{"formula": "Rb4Na2PAs", "sg": "P-6m2, No. 187", "case": "at the lattice parameters of K4Na2PAs", "xc": "GGA-PBEsol", "lowest optical-branch frequency at the BZ center (negative for an imaginary mode) [cm⁻¹]": 52.77}
{"formula": "Pb6SnSe7", "sg": "R-3m", "xc": "HSE", "calculated direct gap E_g,dir [eV]": 0.591}
{"formula": "YRhZn intermetallic", "sg": "Cmcm, No. 63", "xc": "HSE", "remark": "doubtful: it includes the strain energy of another functional's geometry", "heat of formation [eV atom⁻¹]": -0.8}
{"formula": "Al4Sb3As", "sg": "R-3m", "case": "at 6 GPa", "xc": "vdW-DF3-opt2", "volume [A^3/atom]": 21}
{"formula": "manganese arsenide Mn2As", "sg": "P4/nmm, No. 129", "xc": "PBEsol+SOC", "mean density of states in a window of roughly ±0.2 eV centred on E_F [states/eV per atom]": 0.612, "largest local magnetic moment (spin contribution) [μ_B]": 2.882, "maximum absolute local orbital moment [μ_B]": 0.023, "experimental value": "ordered moment = 3.7 μB (tetragonal, powder, for Mn, Mn(I) site, neutron diffraction)"}
{"formula": "Mg2Si2P3As", "sg": "C2", "xc": "r²SCAN", "heat of formation [eV atom⁻¹]": -0.5}
{"formula": "niobium nickel silicide NbNi2Si2", "sg": "I4/mmm, No. 139", "xc": "N12", "volume [A^3/atom]": 13}
{"formula": "ZrTi2S5Se", "sg": "P3m1, No. 156", "xc": "r²SCAN+D3(BJ)", "density ρ [g cm⁻³]": 3.784, "mean nearest-neighbour distance [Å]": 2.481, "lattice parameter along the a axis [Å]": 3.522, "cell length c [Å]": 17.41, "mean bond length between the Ti site and its 6 nearest neighbours [Å]": 2.469}
{"formula": "GaAl2As2Sb", "sg": "P3m1, No. 156", "xc": "GGA-PBEsol", "volume [A^3/atom]": 25}
{"formula": "Mg3GeN", "sg": "Pm-3m", "xc": "LDA", "heat of formation [eV atom⁻¹]": -0.6}
{"formula": "As2SSe2", "sg": "R-3m", "xc": "PBE0-1/3", "calculated direct gap E_g,dir [eV]": 1.641}
{"formula": "iridium silicide IrSi2", "sg": "I4/mcm, No. 140", "xc": "PET-OMat-S (machine-learned potential)", "lowest optical-branch frequency at the BZ center (negative for an imaginary mode) [cm⁻¹]": 71.68}
{"formula": "ZrCdNAs", "sg": "R-3m, No. 166", "xc": "GGA-PBEsol", "heat of formation [eV atom⁻¹]": -0.7}
{"formula": "tin silicide SnSi3", "sg": "P3m1, No. 156", "case": "ε_biax = -0.75% in the (0001) plane", "xc": "PET-OMAD-S (machine-learned potential)", "E_strain [meV atom⁻¹]": 1.211, "mean in-plane stress σ_∥ (positive = tensile) [GPa]": -1.137}
{"formula": "BiSbOS2", "sg": "P4/nmm", "xc": "rVV10", "heat of formation [eV atom⁻¹]": -0.8}
{"formula": "Pt", "sg": "Cmcm, No. 63", "xc": "SG4", "mean density of states in a window of roughly ±0.2 eV centred on E_F [states/eV per atom]": 1.791, "⟨v_F⟩ [10⁵ m/s]": 3.912}
{"formula": "Sb2Se2Te", "sg": "R-3m", "xc": "PBEsol+D3(BJ)", "lowest optical-branch frequency at the BZ center (negative for an imaginary mode) [cm⁻¹]": 62.78}
{"formula": "K3NaS4O10", "sg": "Pm, No. 6", "xc": "r²SCAN", "remark": "without LO-TO splitting", "maximum zone-center phonon frequency (no LO-TO splitting) [cm⁻¹]": 1194}
{"formula": "Hg3S2Se", "sg": "Immm, No. 71", "case": "at the lattice parameters of Cd3S2Se", "xc": "HSE", "remark": "without LO-TO splitting", "maximum zone-center phonon frequency (no LO-TO splitting) [cm⁻¹]": 214}
{"formula": "Hg4SSe3", "sg": "Pm, No. 6", "xc": "PET-MAD-S 1.6 (machine-learned potential)", "bulk modulus B [GPa]": 48}
{"formula": "NaBaSF", "sg": "P4/nmm, No. 129", "xc": "GW (G₀W₀@HSE06)", "calculated E_gap [eV]": 5.6}
{"formula": "lithium lanthanum yttrium selenide Li2LaYSe4", "sg": "P2/m, No. 10", "xc": "r²SCAN+D3(BJ)", "mean high-frequency relative permittivity": 5.992, "long-wavelength index of refraction (isotropic average)": 2.448}
{"formula": "strontium lanthanum ruthenium oxide Sr2LaRuO6", "sg": "R-3, No. 148", "xc": "rSCAN", "remark": "not the ground state", "largest local magnetic moment (spin contribution) [μ_B]": 2.131}
{"formula": "Rb2LiBi intermetallic", "sg": "Cmcm, No. 63", "xc": "MACE-MPA-0 (machine-learned potential)", "lowest optical-branch frequency at the BZ center (negative for an imaginary mode) [cm⁻¹]": 36.06}